{"formula": "Cs2Te5", "sg": "C2/m, no. 12", "xc": "r²SCAN", "magnetic moment per atom [μ_B/atom]": 0.00}